SnSiO4 (Pc) by RPBE (remark: doubtful: it includes the strain energy of another functional's geometry) → formation energy per atom -1.8 eV per atom
In3GaSe4 (Pm), 2D slab, 1 ML by PBE+D3(BJ) → formation energy per atom -0.4 eV per atom
BAlN2 (Pmn2_1) by r2SCAN+rVV10 (remark: doubtful: it includes the strain energy of another functional's geometry) → formation energy per atom -1.3 eV per atom
W3GeSi5 (Imm2) by PET-MAD-S 1.6 (machine-learned potential) → formation energy per atom -0.2 eV per atom